| Formula | Symmetry | Theory | Remark | ΔE_f [eV atom⁻¹] |
|---|---|---|---|---|
| PbHgTe2 | R-3m | WC | doubtful: it includes the strain energy of another functional's geometry | -0.18 |
| ordered Sn1.5Si1.5Pb2 | Cm | DFT-PBEsol | - | 0.26 |
| MnRu4 | R-3m | revTPSS | - | 0.14 |
| W2GeSi3 | Cm | MACE-MPA-0 (machine-learned potential) | - | -0.25 |